Simulation summary

Ta₂Sn₂S₇Se in P3m1, No. 156 by LDA -> N(E) within ~0.4 eV of E_F 0.319 states/eV per atom
MgNi2 in Pnma by PBEsol -> N(E) within ~0.4 eV of E_F 1.045 states/eV per atom, modulus of rigidity (Hill average) 59.42 GPa, Young's modulus E in the Hill approximation 154.5 GPa, Poisson's ratio (Hill) 0.300, aggregate compressional wave velocity V_P 5.701 km/s, transverse sound velocity v_t of the polycrystalline aggregate 3.047 km/s
titanium(II) telluride in Cmcm, No. 63 by PBEsol -> N(E) within ~0.4 eV of E_F 0.730 states/eV per atom
Ba₄ZrTaRu₂O₁₂ in R3̄m, No. 166, -0.5% (0001) biaxial strain by r²SCAN+D3(BJ) -> N(E) within ~0.4 eV of E_F 0.226 states/eV per atom, near-E_F spin polarization -99.00 %, maximum spin magnetic moment on a single atom 0.947 μB
Sc₆MnTeSe in P6̄2m, No. 189 by PBEsol -> N(E) within ~0.4 eV of E_F 0.917 states/eV per atom, near-E_F spin polarization 3.30 %, maximum spin magnetic moment on a single atom 0.483 μB
Pd5AuCu8 in Amm2 by AM05 -> N(E) within ~0.4 eV of E_F 0.457 states/eV per atom
Pd4Al3Ga3 in P2/c by v2-sregTM (remark: doubtful) -> N(E) within ~0.4 eV of E_F 0.270 states/eV per atom
SrRhAg₂F₈ in I4̄m2, No. 119 by PBEsol -> N(E) within ~0.4 eV of E_F 0.401 states/eV per atom, near-E_F spin polarization 69.39 %, maximum spin magnetic moment on a single atom 0.766 μB
Pd₅S₅O₃ in Cm, No. 8 by LDA -> N(E) within ~0.4 eV of E_F 0.480 states/eV per atom
Zr₂Nb₃CrN₆ in P3m1, No. 156, FM state by r²SCAN -> N(E) within ~0.4 eV of E_F 0.390 states/eV per atom, near-E_F spin polarization -1.64 %, maximum spin magnetic moment on a single atom 2.505 μB
Nb₃As₂ in P4/m, No. 83 by r²SCAN -> N(E) within ~0.4 eV of E_F 0.540 states/eV per atom
Hf8NiAu3 in P4/mmm, on the lattice of Hf8NiCu3 by r²SCAN -> N(E) within ~0.4 eV of E_F 0.459 states/eV per atom
NbW₃Se₅Te₃ in P3m1, No. 156, ε_[0001] = -1.5%, uniaxial by r²SCAN+SOC -> N(E) within ~0.4 eV of E_F 0.245 states/eV per atom
Y₃Pt₄As₄ in Immm, No. 71 by WC -> N(E) within ~0.4 eV of E_F 0.383 states/eV per atom
La₄FeCuCo₂Ge₈ in Cm, No. 8, -1.5% (001) biaxial strain by r²SCAN -> N(E) within ~0.4 eV of E_F 0.497 states/eV per atom, E_strain 4.427 meV atom⁻¹, direction-averaged in-plane stress σ_ip (positive for tension) -2.585 GPa
Y2Ag2MgGa2 in P-1, P-1 order by PBEsol -> N(E) within ~0.4 eV of E_F 0.549 states/eV per atom, ΔE vs. C2/m order 33.66 meV atom⁻¹
Zr₃InN₂ in P6₃/mmc, No. 194, 16 GPa by LDA -> N(E) within ~0.4 eV of E_F 0.473 states/eV per atom
LaMn₂Si₂N in Cmmm, No. 65 by r²SCAN -> N(E) within ~0.4 eV of E_F 0.452 states/eV per atom, maximum spin magnetic moment on a single atom 2.664 μB
Pd₆AuCu₂Sn₃ in Pmmm, No. 47, -0.75% (010) biaxial strain by HSEsol+SOC -> N(E) within ~0.4 eV of E_F 0.358 states/eV per atom
TiTa2NbS8 in P2/m by HISS -> N(E) within ~0.4 eV of E_F 0.362 states/eV per atom
Lu₃Sc₃P₂As₃Sb in Cm, No. 8 by HSE06 -> N(E) within ~0.4 eV of E_F 0.087 states/eV per atom
MnSn₆ in Cmcm, No. 63 by TM -> N(E) within ~0.4 eV of E_F 0.605 states/eV per atom, near-E_F spin polarization -11.15 %, maximum spin magnetic moment on a single atom 3.580 μB
Lu₄Sb₂BiAs in R3̄m, No. 166, R3̄m site ordering, fraction of unlike pairs = 20% by r²SCAN -> N(E) within ~0.4 eV of E_F 0.131 states/eV per atom, total energy minus that of the R3̄m configuration in which 40% of pairs are unlike -0.077 meV atom⁻¹
Ta₂Fe₃Co in P6₃/mmc, No. 194 by N12 -> N(E) within ~0.4 eV of E_F 1.306 states/eV per atom, near-E_F spin polarization 3.45 %, maximum spin magnetic moment on a single atom 0.959 μB